DFT results

Zr₂SeS₃ [#164] by r2SCAN+rVV10 => density 4.19 g/cm³, energy above competing phases 2 meV/atom, cohesive energy 5.72 eV/atom
U2Mo [Fmmm] by DFT (r2SCAN) => density 16.81 g/cm³, energy above competing phases 88 meV/atom, cohesive energy 5.43 eV/atom, states at Fermi level 1.53 per eV per atom
BaZnTl [P63/mmc] by DFT (r2SCAN) => density 7.00 g/cm³, energy above competing phases 80 meV/atom, cohesive energy 2.20 eV/atom, states at Fermi level 0.60 per eV per atom
Ca₂ZrCl₈ [#14] by r2SCAN+rVV10 => density 2.71 g/cm³, energy above competing phases 40 meV/atom, cohesive energy 4.37 eV/atom
NaFeZr₂F₁₁ [#12] by DFT (PBE) => density 3.48 g/cm³, energy above competing phases -12 meV/atom, cohesive energy 5.35 eV/atom
KAlTe₂ [#140] by DFT (PBE) => density 3.97 g/cm³, energy above competing phases 9 meV/atom, cohesive energy 3.08 eV/atom
Mn3Ru3AlAs2 [P-62m] by DFT (r2SCAN) => density 8.19 g/cm³, cohesive energy 4.62 eV/atom, states at Fermi level 0.52 per eV per atom
Ba₃Lu₂O₆ [#59] by DFT (r2SCAN) => density 7.19 g/cm³, energy above competing phases 52 meV/atom, cohesive energy 6.13 eV/atom
CaZrF₆ [#11] by r2SCAN+rVV10 => density 4.34 g/cm³, cohesive energy 5.89 eV/atom
CaFeF₆ [#2] by r2SCAN+U => density 3.17 g/cm³
YHf₉Re₃Os [#194] by DFT (r2SCAN) => density 14.19 g/cm³, cohesive energy 6.71 eV/atom, states at Fermi level 0.985 per eV per atom
cubic perovskite LiBaH₃ by DFT (PBE) => density 3.82 g/cm³, energy above competing phases -54 meV/atom, cohesive energy 2.59 eV/atom; vs expt.: density 3.756 g/cm³ (perovskite, X-ray powder diffraction)
NaCrI3 [Pnma] by r2SCAN+rVV10 => density 4.82 g/cm³, energy above competing phases 53 meV/atom, cohesive energy 2.74 eV/atom, states at Fermi level 0.20 per eV per atom
Li₂MgPd₃In₂ [#160] by r2SCAN+rVV10 => density 7.52 g/cm³, energy above competing phases 52 meV/atom, cohesive energy 3.51 eV/atom, states at Fermi level 0.30 per eV per atom
Cs₂O [#225] by DFT (r2SCAN) => density 5.04 g/cm³, energy above competing phases 76 meV/atom, cohesive energy 2.44 eV/atom; vs expt.: Cs2O (R-3m): cohesive energy 179.6 kcal/mol (experimental atomization energy per formula unit); Cs2O (hexagonal, R-3m): density 4.65 g/cm³ (298 K)
Be₅P₄N₁₀ [#81] by DFT (PBE) => density 3.24 g/cm³, energy above competing phases 74 meV/atom, cohesive energy 5.28 eV/atom
Rb₂Gd₃AsS₄ [#160] by DFT (PBE) => density 5.01 g/cm³, energy above competing phases 28 meV/atom, cohesive energy 4.55 eV/atom
NbMn₃B₄ [#6] by DFT (r2SCAN) => density 6.61 g/cm³, cohesive energy 5.58 eV/atom, states at Fermi level 0.358 per eV per atom
LaEuY3N5 [R3m] by DFT (r2SCAN) => density 6.65 g/cm³, energy above competing phases 34 meV/atom, cohesive energy 5.91 eV/atom, states at Fermi level 0.31 per eV per atom
P₅N₄Cl₁₁ [#1] by r2SCAN+D4 => density 2.00 g/cm³, energy above competing phases 42 meV/atom
CsBC2N4 [I-42d] by r2SCAN+rVV10 => density 2.63 g/cm³, cohesive energy 5.62 eV/atom
LaNbO3 [Pnma] by DFT (r2SCAN) => density 6.89 g/cm³, energy above competing phases 162 meV/atom, cohesive energy 6.84 eV/atom
NbPSe3 [R-3] by DFT (r2SCAN) => density 5.14 g/cm³, energy above competing phases 262 meV/atom, cohesive energy 3.86 eV/atom
LiAgCrO₄ [#82] by DFT (PBE) => density 3.60 g/cm³, energy above competing phases 5 meV/atom, cohesive energy 4.53 eV/atom
Zr₂Be₄H₃ [#187] by DFT (PBE) => density 4.45 g/cm³, energy above competing phases 103 meV/atom, cohesive energy 4.09 eV/atom, states at Fermi level 0.24 per eV per atom
Zr₂TiFe₃Si₃ [#46], non-spin-polarized by DFT (r2SCAN) => density 6.37 g/cm³, cohesive energy 5.45 eV/atom, states at Fermi level 0.439 per eV per atom
LiBe₂(BO₃)F₂ [#1] by DFT (PBE) => density 1.76 g/cm³, energy above competing phases 63 meV/atom, cohesive energy 5.77 eV/atom
NbMnNi₂Sb₂ [#115] by DFT (r2SCAN) => density 7.97 g/cm³, energy above competing phases 57 meV/atom, cohesive energy 4.32 eV/atom, states at Fermi level 0.48 per eV per atom
PtGe2I6 [Fdd2] by r2SCAN+rVV10 => density 4.59 g/cm³, energy above competing phases 229 meV/atom, cohesive energy 2.64 eV/atom
LaYPdTe₂S [#63] by DFT (r2SCAN) => density 6.65 g/cm³, energy above competing phases 18 meV/atom, cohesive energy 4.97 eV/atom
Mg2AlV2O6 [C2/m] by r2SCAN+rVV10 => density 4.29 g/cm³, cohesive energy 5.95 eV/atom, states at Fermi level 0.484 per eV per atom
ScTiTe₂ [#164] by DFT (PBEsol) => density 6.47 g/cm³, states at Fermi level 0.97 per eV per atom